Compound, Symmetry, System, Functional, Remark, Result
CuGaTi2O6, R3, -, vdW-DF-cx, doubtful: it includes the strain energy of another functional's geometry, energy of formation -2.52 eV per atom
Sc3C2Ge, P63/mmc, -, MACE-MPA-0 (machine-learned potential), -, volume 15.4 Å³ per atom
Pb₃Mg₃SSe₅, "P3m1, no. 156", -, PET-OMat-S (machine-learned potential), -, elastic constant C44 36.50 GPa; Poisson's ratio (Hill average) 0.269; longitudinal speed of sound in a polycrystal 3.840 km/s; transverse speed of sound in a polycrystal 2.159 km/s; elastic Debye temperature 245.3 K
SrLiZnAs₂, "I4̄m2, no. 119", using the SrPdZnAs₂ cell parameters, DFT-r2SCAN, -, mean distance to the nearest neighbour 2.698 Å; mean distance from the Li site to its 4 nearest neighbours 2.545 Å
BaB₂PbO₆, "R3̄, no. 148", -, DFT-r2SCAN, -, hole mass (harmonic mean over directions) 2.789 m_e
AlB2-type TaB₂, "P6/mmm, no. 191", "uniaxial [112̄0] strain of +3.6%, laterally clamped", DFT-PBEsol, -, lowest optical phonon at the zone centre (negative if imaginary) 350.4 cm⁻¹
ordered GeS₀.₅Te₀.₅, "R3m, no. 160", -0.75% (0001) biaxial strain, optB88-vdW, -, volume 25.6 Å³ per atom
B₃AlP₃As, "Pmm2, no. 25", -, DFT-r2SCAN, -, bulk modulus 135 GPa